Simulation summary

CsSnCl3 (R3c)
functional: r2SCAN+rVV10
theoretical density: 3.54 g cm⁻³
energy relative to the most stable decomposition products: 12 meV per atom
cohesive energy: 3.35 eV/atom
measured: CsSnCl3 (monoclinic, P21/c): density = 3.45 g/cm³ (single crystal, directly measured density)

BaHg2Na5 (P4/mmm)
functional: r2SCAN+rVV10
theoretical density: 4.21 g cm⁻³
energy relative to the most stable decomposition products: 23 meV per atom
cohesive energy: 1.37 eV/atom
DOS at the Fermi level: 0.48 per eV per atom

AuYZn (Pnma)
functional: PBEsol
theoretical density: 9.86 g cm⁻³
DOS at the Fermi level: 0.62 per eV per atom

HNbP2 (P63/mmc)
functional: r2SCAN+rVV10
theoretical density: 4.72 g cm⁻³
cohesive energy: 4.52 eV/atom

PaRuPd2 (P4/mmm)
functional: PBEsol
theoretical density: 13.71 g cm⁻³
DOS at the Fermi level: 0.62 per eV per atom

F3LiPb (R3c)
functional: r²SCAN
theoretical density: 7.34 g cm⁻³
energy relative to the most stable decomposition products: 10 meV per atom
cohesive energy: 4.20 eV/atom

PRhTh (P-6m2)
functional: r²SCAN
theoretical density: 10.27 g cm⁻³
cohesive energy: 6.37 eV/atom
DOS at the Fermi level: 0.309 per eV per atom

RbGeSiH (P3m1)
functional: r²SCAN
theoretical density: 3.53 g cm⁻³
energy relative to the most stable decomposition products: 24 meV per atom
cohesive energy: 3.07 eV/atom

Ga5La3O14Si (P3)
functional: r²SCAN
theoretical density: 5.73 g cm⁻³
energy relative to the most stable decomposition products: 1 meV per atom
cohesive energy: 5.87 eV/atom
measured: Ga5La3O14Si (Ca3Ga2Ge4O14 type, P321): density = 5.7384 g/cm³ (single crystal, calculated from X-ray cell, X-ray single-crystal diffraction)

O2Te (P-421m)
functional: r2SCAN+rVV10
theoretical density: 5.23 g cm⁻³
energy relative to the most stable decomposition products: 27 meV per atom
cohesive energy: 3.83 eV/atom
measured: O2Te (P41212): density = 5.9 g/cm³, cohesive energy = 3.57 eV per atom (heats of formation)

Cl4Zr (I41/amd)
functional: r2SCAN+rVV10
theoretical density: 3.45 g cm⁻³
energy relative to the most stable decomposition products: 70 meV per atom
cohesive energy: 4.34 eV/atom
measured: Cl4Zr (P2/c): cohesive energy = 4.28 eV per atom (heats of formation); Cl4Zr (monoclinic, P2/c): density = 2.803 g/cm³ (288 K)

BaLaIn2 (P4/mmm)
functional: r²SCAN
theoretical density: 6.04 g cm⁻³
energy relative to the most stable decomposition products: 26 meV per atom
cohesive energy: 3.28 eV/atom
DOS at the Fermi level: 0.54 per eV per atom

AgBiHgS3 (Cc)
functional: r2SCAN+rVV10
theoretical density: 7.38 g cm⁻³
energy relative to the most stable decomposition products: 23 meV per atom
cohesive energy: 2.90 eV/atom

AsFeMn (P-62m)
functional: r²SCAN
theoretical density: 7.26 g cm⁻³
energy relative to the most stable decomposition products: 91 meV per atom
cohesive energy: 3.79 eV/atom
DOS at the Fermi level: 0.40 per eV per atom

Ti3P (I-4)
functional: r2SCAN+rVV10
theoretical density: 4.75 g cm⁻³
energy relative to the most stable decomposition products: 15 meV per atom
cohesive energy: 5.49 eV/atom
DOS at the Fermi level: 0.62 per eV per atom
measured: Ti3P (P42/n): density = 4.64 g/cm³ (X-ray)

AgO (P4/mbm)
functional: r²SCAN
theoretical density: 7.50 g cm⁻³
energy relative to the most stable decomposition products: 24 meV per atom
cohesive energy: 2.99 eV/atom
DOS at the Fermi level: 0.38 per eV per atom
measured: AgO (P21/c): density = 7.4 g/cm³ (pycnometer)

AgLaO2 (R-3m)
functional: r²SCAN
theoretical density: 7.36 g cm⁻³
energy relative to the most stable decomposition products: 182 meV per atom
cohesive energy: 5.33 eV/atom

ordered Hf0.75Ti0.25O2 (Fmm2)
functional: r²SCAN
theoretical density: 9.04 g cm⁻³
cohesive energy: 7.52 eV/atom

AlCNS2 (Pmn21)
functional: r2SCAN+rVV10
theoretical density: 2.04 g cm⁻³
energy relative to the most stable decomposition products: 184 meV per atom
cohesive energy: 4.97 eV/atom

BaIF (Pnma)
functional: r²SCAN
theoretical density: 4.86 g cm⁻³
energy relative to the most stable decomposition products: 41 meV per atom
cohesive energy: 4.55 eV/atom
measured: BaIF (P4/nmm): density = 5.45 g/cm³ (Eu-doped)

As3InRh4 (Imm2)
functional: r²SCAN
theoretical density: 9.50 g cm⁻³
energy relative to the most stable decomposition products: -3 meV per atom
cohesive energy: 4.64 eV/atom
DOS at the Fermi level: 0.24 per eV per atom

Ca2LiN2Pt (Pmmm)
functional: PBEsol
theoretical density: 5.36 g cm⁻³
DOS at the Fermi level: 0.15 per eV per atom

BaGa2Si2 (I4/mmm)
functional: PBE
theoretical density: 5.04 g cm⁻³
energy relative to the most stable decomposition products: 80 meV per atom
cohesive energy: 3.51 eV/atom
DOS at the Fermi level: 0.39 per eV per atom

CRu3Zr (Pm-3m)
functional: r²SCAN
theoretical density: 9.98 g cm⁻³
energy relative to the most stable decomposition products: 25 meV per atom
DOS at the Fermi level: 0.28 per eV per atom

AlPSi6 (R3m)
functional: r²SCAN
theoretical density: 2.30 g cm⁻³
energy relative to the most stable decomposition products: 174 meV per atom

matlockite-type BrFPb
functional: r2SCAN+rVV10
theoretical density: 7.74 g cm⁻³
energy relative to the most stable decomposition products: -44 meV per atom
cohesive energy: 3.71 eV/atom

NaO3V (R3c)
functional: r²SCAN
theoretical density: 3.78 g cm⁻³
energy relative to the most stable decomposition products: 64 meV per atom
cohesive energy: 5.29 eV/atom
measured: NaO3V (β, metamunirite, Pnma): density = 2.877 g/cm³ (synthetic, specific gravity)

AuCsH3 (I4/mmm)
functional: r2SCAN+rVV10
theoretical density: 6.22 g cm⁻³
energy relative to the most stable decomposition products: -4 meV per atom
cohesive energy: 2.58 eV/atom

CsPb7 (R-3m)
functional: r²SCAN
theoretical density: 8.80 g cm⁻³
energy relative to the most stable decomposition products: 69 meV per atom
cohesive energy: 2.62 eV/atom
DOS at the Fermi level: 0.51 per eV per atom

AlBr6Cs2Li (Fm-3m)
functional: r²SCAN
theoretical density: 4.23 g cm⁻³
energy relative to the most stable decomposition products: 54 meV per atom
cohesive energy: 3.15 eV/atom

FO2V (Cc)
functional: r2SCAN+rVV10
theoretical density: 3.65 g cm⁻³
energy relative to the most stable decomposition products: 51 meV per atom
cohesive energy: 5.50 eV/atom

Li2O6TeZr (R3)
functional: r²SCAN
theoretical density: 5.10 g cm⁻³
energy relative to the most stable decomposition products: -2 meV per atom
cohesive energy: 5.12 eV/atom